{"compound": "MgZnO2", "space_group": "Pmc21", "method": "r²SCAN", "valence band edge slope dE_v/dT at 300 K with fixed lattice parameters [meV/K]": 0.27, "zero-point shift ΔE_VBM without lattice expansion [meV]": 248, "valence band edge shift at 300 K (fixed lattice) [meV]": 295}
{"compound": "Ag3TaSe2S2", "space_group": "Cmm2, no. 35", "system": "for T = 300 K", "method": "r2SCAN+rVV10", "upper cut-off frequency enclosing 50% of the integrated spectral thermal conductivity κ(ω) for 100 nm grains [cm⁻¹]": 23, "upper cut-off frequency enclosing 90% of the integrated spectral thermal conductivity κ(ω) for 100 nm grains [cm⁻¹]": 49}
{"compound": "cristobalite-type BAsO4", "system": "free holes", "method": "HSE06+SOC", "Seebeck coefficient at 900 K and a carrier concentration of 1e+18 cm⁻³ [uV/K]": 889, "Seebeck coefficient at 900 K and a carrier concentration of 1e+19 cm⁻³ [uV/K]": 691, "Seebeck coefficient at 900 K and a carrier concentration of 1e+20 cm⁻³ [uV/K]": 493, "Seebeck coefficient at 900 K and a carrier concentration of 1e+21 cm⁻³ [uV/K]": 295}
{"compound": "FeAl(BO3)2", "space_group": "R-3, no. 148", "system": "for T = 600 K", "method": "r2SCAN+U", "lattice thermal conductivity [W m⁻¹ K⁻¹]": 9.6, "lattice thermal conductivity without isotope scattering [W m⁻¹ K⁻¹]": 9.9, "κ_lat (grain size 100 nm) [W m⁻¹ K⁻¹]": 7.6, "phononic thermal diffusivity [mm²/s]": 2.4, "isochoric volumetric heat capacity [MJ/(m³ K)]": 4.08, "heat-capacity-weighted anharmonic phonon linewidth as a percentage of frequency": 1.9}
{"compound": "ZnInON", "space_group": "Pmc21, no. 26", "method": "r²SCAN", "centroid of the Zn-projected phonon DOS [cm⁻¹]": 171, "centroid of the In-projected phonon DOS [cm⁻¹]": 159, "centroid of the O-projected phonon DOS [cm⁻¹]": 388, "centroid of the N-projected phonon DOS [cm⁻¹]": 543}
{"compound": "orthorhombic SiAs2", "space_group": "Pbam, no. 55", "system": "for T = 600 K", "method": "r2SCAN+rVV10", "median group velocity vg of the heat carriers in the direction of maximum thermal conductivity [km s⁻¹]": 2.0, "median lifetime of the phonons responsible for heat conduction along the easiest heat-flow direction [ps]": 15}
{"compound": "PdPt2Zn3", "space_group": "P4/mmm, no. 123", "method": "r²SCAN", "a-axis resistivity at 300 K [μΩ·cm]": 4.1, "electrical resistivity along the c axis at 300 K [μΩ·cm]": 2.7}
{"compound": "SrCaAl2Si2N6", "space_group": "P1, no. 1", "method": "r²SCAN", "remark": "signs depend on the cell's orientation", "piezoelectric matrix element e21 (stress-charge form) [C m⁻²]": 0.10, "piezoelectric matrix element e22 (stress-charge form) [C m⁻²]": -0.17, "piezoelectric matrix element e23 (stress-charge form) [C m⁻²]": -0.37, "piezoelectric matrix element e24 (stress-charge form) [C m⁻²]": 0.02, "piezoelectric matrix element e25 (stress-charge form) [C m⁻²]": 0.23, "piezoelectric matrix element e26 (stress-charge form) [C m⁻²]": -0.42}